{"formula": "5-coordinated surface site of ScF₃ (100)", "case": "ligand transfer F* + AlCl(CH3)2 → CH3* + AlFCl(CH3), which hands CH3 to a top Sc atom (originally bonded to 5 F), lateral cell area of 1.62 nm²", "xc": "r2SCAN+rVV10", "zero-point vibrational energy correction to the barrier from the adsorbed state [eV]": 0.00, "difference in zero-point vibrational energy between the transition state and the separated reactants [eV]": 0.03, "ZPE correction to the adsorption energy before reaction [eV]": 0.03}
{"formula": "adsorbate-free (111) surface of CoSi₂ with Si/Co/Si as its top three atomic layers", "case": "surface Co atom (bonded to 7 Si, and to C of the adsorbate; 0.2 Å below the adsorbate-free surface's top heavy atom) beside intact adsorbed Mo(CO)6, surface coverage 0.91 nm⁻²", "xc": "RPBE ΔSCF on r2SCAN+rVV10 geometries", "remark": "its lab check passed, but had no case like this; its calibration, in a metal, may not carry over; at best metastable, as a reacted form is lower", "Fermi-referenced Co 2p3/2 XPS binding energy calibrated to a single measured peak [eV]": 779.00}
{"formula": "chain-C6(ad) → 2 CCC(ad) on molybdenum (110)", "case": "chain-C6: a chain of bare carbon atoms", "xc": "RPBE//rev-vdW-DF2", "reaction barrier measured from the adsorbed reactant [eV]": 1.31}
{"formula": "gas-phase dissociative electron attachment e⁻ + Sn(OH)(OiPr) → Sn(OH) + OiPr⁻", "xc": "PBE0-D3(BJ)//ωB97X-D3(BJ)", "remark": "not checked against measurements", "thermochemical threshold Eth(0 K) [eV]": 1.81}
{"formula": "a-InGaO (In:Ga = 3:1)", "case": "O atom (bonded to 2 In and 1 Ga; 2.76 Å from the defect) at an O vacancy holding two H (charge +2; as one H on metal and a hydroxyl; the missing O was bonded to 1 In and 2 Ga; nearest metals Ga at 1.7 Å, Ga at 2.2 Å, In at 2.4 Å, In at 3.2 Å and Ga at 3.4 Å)", "xc": "r²SCAN", "remark": "such values missed their lab check; a learned potential made the glass; includes a lasting rearrangement of the glass", "C_Q (e²qQ/h) of ¹⁷O [MHz]": 4.69, "electric-field-gradient (EFG) asymmetry η": 0.65}
{"formula": "amorphous Ga-Zn oxide (Ga:Zn = 1:5)", "case": "Zn atom (bonded to 4 O; 3.03 Å from the defect) (the higher in shift of 2 such) at an O vacancy holding two H (charge 0; as two H on metals; the missing O was bonded to 2 Ga and 1 Zn; nearest metals Ga at 1.7 Å, Zn at 1.9 Å, Ga at 2.9 Å, Zn at 3.4 Å and Zn at 3.6 Å)", "xc": "r²SCAN", "remark": "not checked against measurements; a learned potential made the glass; includes a lasting rearrangement of the glass; with the core hole its sign may differ", "Zn 1s BE shift (initial state only) vs. mean Zn BE of the defect-free film [eV]": -0.04, "defect-induced initial-state shift in the Zn 1s binding energy of the same atom [eV]": -0.04}
{"formula": "β-silicon nitride", "case": "point defect C_{Si}, charge -1, spin 1/2, about C1 symmetry, nucleus: Si with 4 N at 1.72 to 1.79 Å, 3.0 Å from the atom with the most spin", "xc": "DD-PBE0 on HSE06 geometries", "remark": "this charge is never the stable one", "Voronoi atomic spin population ρ [electrons]": 0.024}
{"formula": "Nb₄N₃", "sg": "I4/mmm", "case": "point defect Co_{Nb}, energetically preferred inequivalent site, rich-limit μ set by the bulk elements or by vacancies forming spontaneously, secondary compounds excluded", "xc": "RPBE on r2SCAN geometries", "remark": "not checked against measurements", "dissolution energy of Co from bulk Co (Nb-rich) [eV]": 2.23, "dissolution energy of Co from bulk Co (N-rich) [eV]": 0.86}
{"formula": "conversion of adsorbed RhF₆ and adsorbed silicon into adsorbed RhF₅ and adsorbed SiF on Rh(111)", "xc": "optB88-vdW//rev-vdW-DF2", "remark": "this method puts whole depositions too far uphill", "ΔrE for separately adsorbed species [eV]": -2.92}
{"formula": "transition state of the gas-phase abstraction Ru(C6H6)(chd) + H → Ru(cyclo[CH2CHCHCHCHCH])(C6H6) + H2", "case": "doublet path; chd: 1,3-cyclohexadiene", "xc": "ωB97X-D3(BJ)", "imaginary-mode wavenumber (magnitude) [cm^-1]": 1202, "Hirshfeld partial charge summed over the first reactant's atoms [e]": 0.05, "fragment spin population of reactant 1": 0.54}
{"formula": "CH3C(CH)C(CH2)CH3 adsorbed on Ru(0001)", "xc": "rev-vdW-DF2", "d_min(C–Ru), adsorbate C to surface Ru [angstrom]": 2.04, "d_min(H–Ru), adsorbate H to surface Ru [angstrom]": 1.97, "max. C-H bond length (adsorbate) [angstrom]": 1.16, "longest carbon-carbon bond length in the adsorbate [angstrom]": 1.51}
{"formula": "thermal ALD of Ni2Si on Ni-terminated δ-Ni2Si(100) (axes b < a < c) from NiCp2, then SiH3CH3", "case": "doses: 10 Pa for 2 s then 100 Pa for 10 s, with 5 s purges", "xc": "a mean-field microkinetic model on r2SCAN+rVV10//rev-vdW-DF2 (worse than guessing on published processes)", "remark": "this model missed its lab check; the model has no sink for the precursor's carbon, so any that stays limits growth; saturation is unsure, as dense layers rebuild the surface; no growth of Ni2Si, with solid SiC favoured; that may be false, as this functional puts deposition too far uphill; not yet steady", "net growth per cycle (GPC) of Ni at 200 °C [atoms/nm²]": 0.00, "net growth per cycle (GPC) of Si at 200 °C [atoms/nm²]": 0.00}
{"formula": "wet chemical oxidation of the Ge-S bond in GeS₂ (cluster model GeH₂(OH)-SGeH₃) by aqueous H₂O₂", "case": "1 M etchant, +3 explicit H2O, multi-step oxidation", "xc": "LC-ωPBE-D3(BJ)/SMD//B3LYP-D4", "remark": "this method missed its lab check; no saddle was found, so a constrained structure stands in for it", "Gibbs energy ΔG of transition state 3 (germanium–oxygen bond formation) at 25 °C with respect to the reactants at infinite separation [kJ mol⁻¹]": -95.3}
{"formula": "otherwise H-covered Si0.25Ge0.75(001)-2×1", "case": "reaction Ge2H6(g) → GeH3* + GeH3* (dissociative adsorption) at the two atoms of one dimer (bare Si and bare Si), 2.51 nm² cell", "xc": "HSE06-D3(BJ)//r2SCAN+rVV10", "remark": "not checked against measurements; one random arrangement of the alloy; other bonds change too; the product isn't quite the equation's", "overall reaction energy, from the separated reactants to the product [eV]": -1.47}
{"formula": "the gas-phase dissociation SnCl3(NSi2H6)⁻ → SnCl3⁻ + NSi2H6", "xc": "ωB97M-V//ωB97X-D3(BJ)", "remark": "not checked against measurements", "fragmentation energy at 0 K [eV]": 1.52}
{"formula": "Cl₂ on W(110) with one threefold-hollow O per two surface W atoms in a (2×1) arrangement", "case": "coverage 0.88 per nm², reacted: split into 2 × Cl (on W), 1 Cl-Cl bond opened", "xc": "r2SCAN+rVV10", "remark": "not checked against measurements", "reactive adsorption energy relative to the gas-phase molecule (negative = exothermic) [eV]": -5.39}
{"formula": "rs-GaN with 8.33 cation% Er", "case": "0 GPa, Ga₄₄Er₄N₄₈ quasirandom supercell, single configuration", "xc": "r2SCAN+rVV10", "average effective coordination number of Ga": 5.8, "mean bond length of gallium atoms [angstrom]": 2.116, "average effective coordination number of Er": 6.0, "mean bond length of erbium atoms [angstrom]": 2.282, "average effective coordination number of N": 5.8, "mean bond length of nitrogen atoms [angstrom]": 2.126}
{"formula": "gas-phase reaction RhCp(CO)2 → Rh(CO)2 + Cp", "xc": "RPBE//PBE0-D3(BJ)", "remark": "not checked against measurements", "molar reaction enthalpy at 298 K [kJ mol⁻¹]": 302.3}
{"formula": "B–Cu pair (neutral atoms, isolated)", "case": "lowest-lying state found, measured from the free-atom dissociation limit", "xc": "scalar-relativistic r2SCAN", "remark": "not checked against measurements", "pair potential V(r) at r = 0.35 Å [eV]": 816.4, "pair potential V(r) at r = 0.4 Å [eV]": 586.3, "pair potential V(r) at r = 0.45 Å [eV]": 428.6, "pair potential V(r) at r = 0.5 Å [eV]": 314.5, "pair potential V(r) at r = 0.6 Å [eV]": 169.3, "pair potential V(r) at r = 0.7 Å [eV]": 92.51}
{"formula": "the gas-phase dissociation InH2Br⁺ → InH2 + Br⁺", "xc": "ωB97M-V//ωB97X-D3(BJ)", "remark": "not checked against measurements", "fragmentation energy at 0 K [eV]": 5.65}
{"formula": "C₂F₆ on unpassivated, bare Cu(111)", "case": "1.14 intact molecules per nm²", "xc": "r2SCAN+rVV10", "shortest non-bonded adsorbate F to surface Cu distance [angstrom]": 3.07, "maximum adsorption-induced C–F bond length change [angstrom]": 0.003, "largest change in d(C–C) from the free to the adsorbed molecule [angstrom]": 0.001}
{"formula": "Al on In's site with added H near the interface of amorphous HfO2 on amorphous In3GaZn2O8", "case": "1.5 Å into the amorphous In3GaZn2O8 from interface 1", "xc": "HSE06", "remark": "one site in one model; this method missed its lab check", "isotropic O-17 hyperfine coupling constant of the atom with the largest spin density, charge state 0 [MHz]": -101.7}
{"formula": "Si (silicon)", "sg": "Fd-3m", "case": "knocked-on silicon atom, single 11.9 eV recoil along [-0.33 -0.95 -1] in a 144-atom cell at 0 K, 4-fold Si coordination, launched 49° from the vector to a bonded neighbour, initial line of flight passing 0.9 Å from the Si atom 3.7 Å ahead", "xc": "r2SCAN molecular dynamics", "excess potential energy over the defect-free crystal at t = 3.75 fs [eV]": 0.66, "excess potential energy over the defect-free crystal at t = 5.03 fs [eV]": 1.11, "excess potential energy over the defect-free crystal at t = 7.68 fs [eV]": 2.15, "excess potential energy over the defect-free crystal at t = 11.95 fs [eV]": 3.42, "excess potential energy over the defect-free crystal at t = 16.59 fs [eV]": 3.84, "excess potential energy over the defect-free crystal at t = 24.95 fs [eV]": 5.26}
{"formula": "monoclinic ZrO2", "sg": "P21/c", "case": "As on O's site, charge +1, on the O site with 3 Zr at 2.05 to 2.16 Å, atom: As with 2 O at 1.97 to 2.48 Å and 4 Zr at 2.54 to 2.79 Å, part of the defect", "xc": "PBEsol ΔSCF on r2SCAN geometries", "remark": "such values missed their lab check", "As 3d XPS chemical shift vs. As on the Zr site (q = +1) [eV]": -3.60}
{"formula": "H₃PO₄-induced Si–O scission of Si(NH₂)₂(OH)-OSiH₃ (SiON cluster model) in water", "case": "3 added explicit waters, c(etchant) = 1 mol/L, along the associative path", "xc": "PBE0-D3(BJ)/SMD//B3LYP-D4", "remark": "this method missed its lab check", "ΔG(separated reactants → adduct IM3) at 25 °C [kJ mol⁻¹]": -49.4, "ΔG for forming the fourth intermediate, an adduct, from the isolated reactants at 25 °C [kJ mol⁻¹]": -8.3, "ΔG(TS5, Si-O breaking) at 25 °C relative to separated reactants [kJ mol⁻¹]": 13.0, "product-complex free energy at 25 °C, referenced to the free reactants [kJ mol⁻¹]": -5.5}
{"formula": "NH₂(a) → NH(a) + H(a) on CoSi(100)-Co/Si", "xc": "harmonic transition-state theory on rev-vdW-DF2", "remark": "this method missed its lab check on barriers", "log10 of the forward rate coefficient in s⁻¹ at 200 °C": -1.0, "log10 of the forward rate coefficient in s⁻¹ at 300 °C": 1.5, "log10 of the forward rate coefficient in s⁻¹ at 400 °C": 3.3, "log10 of the reverse reaction rate per site in s⁻¹ at unit coverages and 300 °C": 5.7}
{"formula": "an extra Al atom in amorphous SnO2", "case": "Fermi level at mid-gap", "xc": "PBEsol on r2SCAN geometries", "remark": "not checked against measurements; a learned potential made the glass", "minimum-energy charge state q [e]": 3}
{"formula": "zinc-blende SiGe", "sg": "F-43m", "case": "vacancy of Si next to interstitial F, an ordered alloy, net spin 1 μB at charge 0 and 2 μB at charge -1", "xc": "r²SCAN", "remark": "the same atoms are lower as another defect; the spin is unsure; such energies were too low in their lab check", "vertical luminescence energy for conduction-band electron capture, initial defect charge 0 [eV]": 0.26, "E_abs for electron photoemission to the conduction band from q = -1 (vertical) [eV]": 0.44, "classical (Franck-Condon) emission energy for radiative hole capture at charge -1 [eV]": 0.34, "E_abs for hole photoemission to the valence band from q = 0 (vertical) [eV]": 0.51}
{"formula": "aqueous conversion of [Ru(C4H13N3)(H2O)3]³⁺ (octahedral, doublet, ligand bound by 3 amine N) to [Ru(C4H14N3)(OH)(H2O)3]³⁺ (octahedral, doublet, ligand bound by 2 amine N, protonated at amine N)", "case": "balanced by liquid water; ligand, in any protonation state: diethylenetriamine", "xc": "ωB97M-V/SMD//B3LYP-D4 with no outer waters", "remark": "not checked against measurements", "Gibbs energy change under standard-state conditions at 25 °C [kJ mol⁻¹]": 17.9}
{"formula": "the gas-phase dissociation CFClI2 → CClI2 + F", "xc": "CCSD(T)//ωB97X-D3(BJ)", "remark": "not checked against measurements", "bond dissociation energy (BDE) at 0 K [eV]": 4.28}
{"formula": "free-standing HfO₂ slab (parent phase: monoclinic P21/c, orientation: (-111), cation layers: 6)", "case": "bare, doped with 1 N for O and 1 F for O per 44 Å² cell, dopants in the second cation layer", "xc": "r2SCAN+rVV10", "remark": "not checked against measurements", "mean number of cations bound to F": 3, "⟨d_bond⟩ of F [angstrom]": 2.180, "average q_Bader(F) [e]": -0.79, "mean number of cations bound to N": 4, "⟨d_bond⟩ of N [angstrom]": 2.130, "average q_Bader(N) [e]": -1.68}
{"formula": "am-InGaZnO₄", "case": "Ga atom (bonded to 4 O; 2.50 Å from the defect) at an O vacancy (charge +2; the missing O was bonded to 1 Ga and 2 Zn; nearest metals Zn at 2.2 Å, Ga at 2.5 Å, Zn at 2.8 Å, Ga at 3.1 Å and Ga at 3.5 Å)", "xc": "r²SCAN", "remark": "not checked against measurements; a learned potential made the glass; without the cell's charged background, about 0.2 eV higher per unit of positive charge; with the core hole its sign may differ", "Ga 1s BE shift (initial state only) vs. mean Ga BE of the defect-free film [eV]": 0.24, "defect-induced initial-state shift in the Ga 1s binding energy of the same atom [eV]": 0.56}